Calculated properties

[r2SCAN+rVV10] tetragonal HgGaAlSe₄ [I4̄, tetragonal]: highest principal lattice thermal conductivity (LTC) at 300 K from an r2SCAN phonon BTE calculation = 2.15 W/m·K
[r2SCAN+rVV10] MgZn2Se3 [Cc]: highest principal lattice thermal conductivity (LTC) at 300 K from an r2SCAN phonon BTE calculation = 12.27 W/m·K
[r²SCAN] tetragonal ordered Mg₀.₇₅Zn₀.₂₅Te [I4̄2m, tetragonal], temperature: 300: highest principal lattice thermal conductivity (LTC) at 300 K from an r2SCAN phonon BTE calculation = 12.14 W/m·K, mean κ_lat at 300 K with no phonon–isotope scattering (r2SCAN phonon BTE) = 12.52 W/m·K, four-phonon contribution to the total scattering rate of heat-carrying phonons at 300 K (BTE, r2SCAN) = 17.3 %, κ-weighted median phonon MFP (r2SCAN, BTE, 300 K) = 233.2 nm, BTE-calculated LTC along the a axis at 300 K using r2SCAN = 12.14 W/m·K, lattice contribution to the thermal conductivity along b at 300 K (Boltzmann transport, r2SCAN meta-GGA) = 12.14 W/m·K
[r²SCAN] tetragonal CuMg₂InS₄ [I4̄2m, tetragonal]: highest principal lattice thermal conductivity (LTC) at 300 K from an r2SCAN phonon BTE calculation = 8.88 W/m·K, relative increase in r²SCAN κ_lat at T = 300 K on removing phonon-isotope scattering = 0.83 %
[r²SCAN] monoclinic ordered CuGaTe₀.₅S₁.₅ [C2, monoclinic]: highest principal lattice thermal conductivity (LTC) at 300 K from an r2SCAN phonon BTE calculation = 8.55 W/m·K
[r²SCAN] Ba3SbBO3 [P63/mmc]: highest principal lattice thermal conductivity (LTC) at 300 K from an r2SCAN phonon BTE calculation = 1.91 W/m·K
[r²SCAN] monoclinic Mg₅CdS₆ [C2/m, monoclinic]: highest principal lattice thermal conductivity (LTC) at 300 K from an r2SCAN phonon BTE calculation = 4.80 W/m·K
[r²SCAN] cubic Ba₆ZrS₈ [Fm3̄m, cubic]: highest principal lattice thermal conductivity (LTC) at 300 K from an r2SCAN phonon BTE calculation = 2.42 W/m·K